* underdense amorphous InGaZnO4 of density 5.53 g/cm³, O atom (neighbours Zn at 1.95 Å (which has 3 O), Zn at 2.06 Å (4 O), In at 2.14 Å (6 O), In at 2.14 Å (5 O); 2.73 Å from the defect) at an O vacancy (charge +1; the missing O was bonded to 2 In, 1 Ga and 1 Zn; nearest metals Ga at 1.7 Å, Zn at 2.0 Å, In at 2.5 Å, In at 2.9 Å and Ga at 3.2 Å): r²SCAN (remark: a learned potential made the glass; this form is never the stable one in HSE06) net s spin on the atom (in its PAW sphere) 0.006 electrons, net p spin on the atom (in its PAW sphere) 0.046 electrons
* Ga2O3 in the amorphous state, Ga atom (neighbours O at 1.89, 1.90, 2.00, 2.01 and 2.06 Å; nearest metal Ga at 2.96 Å; 2.02 Å from the defect) at an O vacancy (charge +1; the missing O was bonded to 3 Ga; nearest metals Ga at 1.7 Å, Ga at 1.9 Å, Ga at 2.0 Å, Ga at 3.1 Å and Ga at 3.4 Å): LAK on r2SCAN geometries (remark: a learned potential made the glass; this form is never the stable one in HSE06) net s spin on the atom (in its PAW sphere) 0.005 electrons, net p spin on the atom (in its PAW sphere) 0.005 electrons, net d spin on the atom (in its PAW sphere) 0.005 electrons